Computed values

ZrCrIr6 (P4/mmm); r²SCAN (remark: doubtful); mean atomic volume 14.7 A^3/atom
Fe2Co5Ni (I4/mmm), -3% strain applied along the [001] axis; DFT-LDA; mean atomic volume 10.1 A^3/atom
CCl2OS (P21/c); rVV10; computed Eg (direct) 2.799 eV
NbMoB (Cmcm); PET-OMat-S (machine-learned potential); formation energy per atom -0.50 eV per atom
GdSc2ZnN (P4/mmm), 10 GPa; TM; D(E) averaged from about 0.2 eV below to about 0.2 eV above EF 0.695 states/eV per atom; spin polarisation in the vicinity of the Fermi level -26.76 %; largest local spin magnetic moment μ_spin 6.849 μB
CaLaPt2Si4 (Amm2); r²SCAN; formation energy per atom -0.97 eV per atom
CuAgZnBr4 (P1); r²SCAN; mean atomic volume 28.0 A^3/atom
Mo2W2S7Te (P3m1); GFN1-xTB (tight binding) (remark: doubtful: it relaxed to a cell whose proportions differ from the given one's by over 8%); average electron effective mass 0.99 m_e
BaSn2 (P6/mmm); r2SCAN+SOC; D(E) averaged from about 0.2 eV below to about 0.2 eV above EF 0.501 states/eV per atom
YHfPt6 (Amm2); MACE-MPA-0 (machine-learned potential); G_Hill 91.33 GPa; Young's modulus (Voigt–Reuss–Hill average) 240.3 GPa; frequency of the highest optical mode at Γ in the computed cell 199.8 cm^-1; E − E(P4/mmm ordering) 7.576 meV atom⁻¹; VRH Poisson's ratio 0.315; polycrystalline longitudinal elastic wave velocity vl 4.394 km s⁻¹
1T-VSe2 (P-3m1), at 1 GPa; rVV10; D(E) averaged from about 0.2 eV below to about 0.2 eV above EF 0.541 states/eV per atom; ⟨vF⟩ 2.994 10⁵ m/s; spin polarisation in the vicinity of the Fermi level 2.73 %; largest local spin magnetic moment μ_spin 0.784 μB
Ti (P6/mmm), +2.4% shear strain between [11-20] and [1-100]; rVV10; D(E) averaged from about 0.2 eV below to about 0.2 eV above EF 1.037 states/eV per atom; ⟨vF⟩ 2.136 10⁵ m/s